DFT results

| Crystal | Symmetry | Case | measured | Functional | Calculated energy gap [eV] |
|---|---|---|---|---|---|
| Ag1 Cd2 Mg1 Te4 | Ama2, no. 40 | - | - | PBEsol | 0.00 |
| Sr2Pt3AuGa4 | P-4m2 | - | - | mBEEF | 0.00 |
| Ge1 O1 | P4/nmm, no. 129 | - | - | TASK | 2.69 |
| Ba6ZrO8 | Fm-3m | +2.25% shear strain between [110] and [001] | - | HSE06 | 4.02 |
| B2SbAs | Cm | Cm order with 50% unlike pairs | - | GLLB-SC | 0.92 |
| wurtz-stannite Cu₂ZnGeSe₄ | - | (100) plane strained biaxially by +0.8% | unstrained Cu2ZnGeSe4 (phase not stated): band gap = 1.57 eV (300 K, direct, average or recommended value) | HSE06 | 0.94 |
| Br6 Cs2 Pd1 Zn1 | I4/mmm, no. 139 | - | - | HSE06 | 2.54 |
| Hf2 S4 Se6 Sn3 | P3m1, no. 156 | - | - | HSE06+D3(BJ) | 1.14 |
| Al2 B2 In1 P5 | C222₁, no. 20 | - | - | r2SCAN | 0.80 |
| O6 Pb2 Sn1 Zr1 | P4/mmm, no. 123 | - | - | PBEsol | 2.33 |
| Cu2C2N2SeO | P3m1 | - | - | r2SCAN50 | 3.55 |
| Bi1 P1 S1 Sr4 | I4mm, no. 107 | 1 GPa | - | HSE06 | 1.12 |
| Br1 C1 F3 | Cmc2₁, no. 36 | same cell size and shape as CClF₃ | - | HSE06+D3 | 6.74 |
| Ge1 O4 Pb2 | I4/mmm, no. 139 | - | - | HSE06 | 2.45 |
| C₇H₆N₄Te₃ | P1̄, no. 2 | - | - | HSE12s | 1.74 |
| C₆H₁₁NO₂ | Pna2₁, no. 33 | 4 GPa | - | TASK | 5.85 |
| Cd2 In1 O6 Sb1 | R3, no. 146 | - | - | sX-LDA | 2.25 |
| O8 Sn1 Ta3 | P2, no. 3 | - | - | rMS-RPBEl | 0.00 |
| ordered Ni₂Si₀.₅Ge₀.₅ | Pmn2₁, no. 31 | - | - | AM05 | 0.00 |
| Co1 Cu5 | C2/m, no. 12 | - | - | MS2 | 0.00 |
| Ni2 S3 | R3̄, no. 148 | - | - | r2SCAN | 0.00 |
| Ag1 Cu1 I4 Mg1 | Ama2, no. 40 | - | - | HSE06 | 3.28 |
| Cd2 Lu1 O2 P2 Y1 | P2/m, no. 10 | same cell size and shape as YLuZn₂P₂O₂ | - | HSE06 | 1.38 |
| Au1 In3 Sb4 | P4/mmm, no. 123 | - | - | MS-B86bl | 0.00 |
| KVCl6 | F-43m | +1% uniaxial strain along [111] | - | PBEsol | 0.70 |
| Mg2AsN3 | Cmce | on the lattice of Mg2PN3 | - | PBEsol | 2.59 |
| C10H10F4N2Pt | C2/m | - | - | optB88-vdW | 0.38 |
| YScNb3C4 | Cm | -2.4% biaxial strain in the (001) plane | - | HISS | 0.00 |
| Hf1 Nb1 S4 | P3̄m1, no. 164 | +2.4% axial strain along [11̄00] at fixed cross-section | - | HSE06 | 0.00 |
| C₅H₅Br₂N | Pca2₁, no. 29 | 1.5 GPa | - | rVV10 | 2.22 |
| C8 Cr3 Hf2 Ta3 | P2/m, no. 10 | +1.5% [001] uniaxial strain | - | HISS | 0.00 |
| Cr1 Ge1 Ta1 | P6̄2m, no. 189 | - | - | HSE06 | 0.00 |